Calculated properties

Within RPBE ΔSCF on r2SCAN+rVV10 geometries, a surface Ta atom (bonded to 5 N, and to F of the adsorbate; 0.5 Å below the adsorbate-free surface's top heavy atom; one of 3 alike) beside reacted hexafluorobutadiene (split into C4F2 (on N and Ta) and 4 × F (on Ta)) on bare cubic TaN(100), distorted (coverage 0.65 per nm²) (remark: its lab check passed, but had no case like this; the thin slab distorts; the surface is metastable, as it has a lower form; the slab is probably too thin, so it may be 0.4 eV off; other products may be lower) is found to have a core-level Ta 4f7/2 binding-energy shift (relative to the substrate's own line) of 0.15 eV.